Computed values

compound & symmetry & system & functional & result \\
\hline
Sc$_{4}$In$_{3}$N$_{7}$ & I4/mmm, No. 139 & -0.5% biaxial strain in the (001) plane & DFT (PBEsol) & computed minimum vertical band gap 0.475 eV \\
CuSnCl$_{3}$ & Pm, No. 6 & - & DFT (PBEsol) & computed minimum vertical band gap 1.950 eV \\
MgLi$_{4}$P$_{2}$ & P4$_{2}$/mnm, No. 136 & - & hybrid DFT (HSE06) & computed minimum vertical band gap 0.786 eV \\
MgAg$_{2}$ZrSe$_{4}$ & I-4, No. 82 & on the lattice of MgAg2TiSe4 & hybrid DFT (HSE06) & computed minimum vertical band gap 3.051 eV; hole eff. mass (directional harmonic avg.) 1.016 m₀; Voigt–Reuss–Hill shear modulus 7.59 GPa; VRH Young's modulus 21.83 GPa; elastic constant C$_{11}$ 67.96 GPa; elastic constant C$_{12}$ 54.61 GPa \\